Calculated properties

formula, case, method, remark, bond dissociation energy at 0 K [eV]
gas-phase dissociation InMe2(O2CH) → InMe2 + O2CH, -, CCSD(T)//ωB97X-D3(BJ), not checked against measurements, 4.86
gas-phase dissociation SbMe2(NHMe) → SbMe(NHMe) + CH3, -, PBE0-D3(BJ)//ωB97X-D3(BJ), not checked against measurements, 2.38
gas-phase dissociation PdCp(allyl) → PdCp + allyl, -, B2GP-PLYP-D3(BJ)//ωB97X-D3(BJ), not checked against measurements; a structure keeps a stray imaginary mode, 3.35
GaH2(NH3) → GaH2 + NH3 (gas phase), -, PBE0-D3(BJ)//ωB97X-D3(BJ), not checked against measurements, 0.72
gas-phase BH2(CF3) fragmenting into BH(CF3) and atomic hydrogen, -, ωB97M-V//ωB97X-D3(BJ), not checked against measurements, 4.61
the gas-phase dissociation GeF3Cl → GeF2Cl + F, -, PBE0-D3(BJ)//ωB97X-D3(BJ), not checked against measurements, 5.04
the gas-phase dissociation ZnCl(iPr-amd) → Zn(iPr-amd) + Cl, "iPr-amd: N,N'-diisopropylacetamidinato", ωB97M-V//ωB97X-D3(BJ), not checked against measurements, 4.73
gas-phase dissociation Hdmamp → (CH3)2NCH2C(CH3)2 + OH, parent molecule: 1-dimethylamino-2-methyl-2-propanol, PBE0-D3(BJ)//ωB97X-D3(BJ), not checked against measurements, 3.82